Simulation summary

With rVV10, we obtain for SnV₂HfS₈ in P2/m a bulk elastic modulus of 42 GPa.

Calculations on SnZrSr₂O₆ in P2₁/c with DFT (r2SCAN) (remark: doubtful) yield a hole effective mass (harmonic mean over directions) of 2.457 m0.

With rVV10, we obtain for C16H20S2 in P-1 (remark: doubtful: the cell isn't fully relaxed) a volume per atom of 9.1 Å³/atom.

Calculations on CuUCsSe₃ in Cmcm (+1% biaxial strain in the (100) plane) with SevenNet-l3i5 (machine-learned potential) yield a strain-induced change in total energy of 1.036 meV/atom and a mean in-plane stress σ_∥ (positive = tensile) of 0.541 GPa.

Calculations on AlLiMg₂Se₄ in I4̄2m with PBE0 yield a theoretical E_g (direct) of 4.511 eV.

With PET-MAD-S 1.6 (machine-learned potential), we obtain for CdHg3BeSe5 in Imm2 a lowest Γ-point phonon frequency excluding acoustic modes (imaginary reported as negative) of 11.10 1/cm.

Calculations on Ni3In in I4/mmm with DFT (r2SCAN) yield a volume per atom of 12.6 Å³/atom.

With hybrid DFT (HSE06), we obtain for Sc₂TeSe in R3m (R3m order with 40% unlike pairs) a theoretical E_gap of 0.00 eV.

With GW (G0W0 from HSE06), we obtain for TaCs₂OI₅ in I4mm a theoretical E_g (direct) of 3.402 eV.

With hybrid DFT (HSE06), we obtain for InCuMg₂S₄ in I4̄2m a heat of formation of -1.08 eV/atom.

Calculations on TiCdSO₆ in P3̄1c with DFT (r2SCAN) yield a hole effective mass (harmonic mean over directions) of 1.529 m0.

With DD-RSH-CAM, we obtain for B₂S₂O₉ in C2 (at 3 GPa) a theoretical E_gap of 12.34 eV.

With DFT (r2SCAN), we obtain for an ultrathin sheet of zinc iodide (ZnI₂) an E_vac − E_CBM of 3.96 eV.

With DFT (PBEsol), we obtain for NiFe₂B in I4̄ a volume per atom of 9.1 Å³/atom.

With DFT (PBEsol), we obtain for MgNb2O6 in P-31m (on the lattice of MgV2O6) (remark: doubtful: two programs disagree under PBEsol) a hole effective mass (harmonic mean over directions) of 1.831 m0.

With DFT (r2SCAN), we obtain for PbCdSnTe3 in P3m1 (+3.6% biaxial strain in the (0001) plane, other dimensions held) a strain-induced change in total energy of 20.39 meV/atom and a mean in-plane stress σ_∥ (positive = tensile) of 2.531 GPa.

With HSE06+D3(BJ), we obtain for C₈H₁₂O₄ in P1̄ (at 2 GPa) a theoretical E_gap of 4.98 eV.

Calculations on Ca₃MgZn₂N₂Bi₂ in Pm with vdW-DF3-opt1 yield a DOS near E_F (about ±0.2 eV) of 0.109 states/eV per atom.

Calculations on GaZn₂Y₃ in P3̄m1 (+2.4% biaxial strain in the (0001) plane) with rev-vdW-DF2 yield a DOS near E_F (about ±0.2 eV) of 0.930 states/eV per atom.

Calculations on W₄HfTa in C2/m (on the lattice of TaNbW4) with WC yield a DOS near E_F (about ±0.2 eV) of 0.587 states/eV per atom.

Calculations on BaCr2O5 in Pmmn with hybrid DFT (HSE06) yield a cell length a of 3.949 angstrom, a cell parameter along the b axis of 10.23 angstrom, a c-axis lattice parameter of 5.624 angstrom, a mass per unit volume of 4.696 g/cm³, a mean NN distance of 1.849 angstrom and a shortest O–X distance (X in the first shell) of 1.659 angstrom.

Calculations on Os₆BSi₂ in P6̄2m with PET-OMat-S (machine-learned potential) yield a heat of formation of 0.05 eV/atom.

Calculations on Cu₂Mg₃Ca₂ in C2/m with PET-OMat-S (machine-learned potential) yield a volume per atom of 22.9 Å³/atom.

Calculations on BiTeS in C2/m (-1% biaxial strain in the (001) plane) with PET-OMAD-S (machine-learned potential) yield a strain-induced change in total energy of 1.060 meV/atom and a mean in-plane stress σ_∥ (positive = tensile) of -0.564 GPa.

With DFT (r2SCAN), we obtain for MoSrS₄ in I4₁/amd a theoretical E_gap of 1.24 eV.

With CAM-B3LYP, we obtain for K4TlInCl6 in C2/m (+1% biaxial strain in the (010) plane) a theoretical E_g (direct) of 7.130 eV.

Calculations on tetragonal platinum(II) sulfide (+1.5% biaxial strain in the (001) plane, other dimensions held) with DFT (PBEsol) (remark: doubtful) yield a hole effective mass (harmonic mean over directions) of 0.385 m0.

Calculations on TaMo4Ni in P3m1 with SevenNet-0 (machine-learned potential) (remark: doubtful: it relaxed to a cell whose proportions differ from the given one's by over 8%; without LO-TO splitting) yield a highest-frequency Γ mode without LO–TO splitting of 232 1/cm.

Calculations on Hg₂CdMgSe₄ in I4̄2m (+3% biaxial strain in the (110) plane) with SevenNet-0 (machine-learned potential) yield a volume per atom of 30.6 Å³/atom.

Calculations on thallium(I) oxide (Tl₂O) in R3̄m with TASK yield a theoretical E_g (direct) of 1.700 eV.

With DFT (r2SCAN), we obtain for Ga₂NiCo in P4mm (remark: doubtful: the cells may be in different spin or electronic states, so their differences needn't come from the stated change) a heat of formation of -0.26 eV/atom.

With DFT (r2SCAN), we obtain for TiBa₂OS₃ in Immm a hole effective mass (harmonic mean over directions) of 0.641 m0, a modulus of rigidity (Hill average) of 36.00 GPa, a Hill-averaged Young's modulus of 92.66 GPa, an isotropic Poisson ratio (VRH) of 0.287 and a polycrystalline longitudinal elastic wave velocity v_l of 5.139 km s⁻¹.